Calculated properties

Q: What does PET-MAD-S 1.6 (machine-learned potential) give for CuPt4 [I4/m, No. 87] (+0.8% (001) biaxial strain)?
A: The lowest optical phonon frequency at Γ (imaginary shown as negative) is 90.97 cm⁻¹.

Q: What does PBE0-1/3+SOC give for CsScS2O8 [P-3m1, No. 164] (cell parameters taken from RbScS2O8)?
A: The computed minimum direct band gap is 8.027 eV.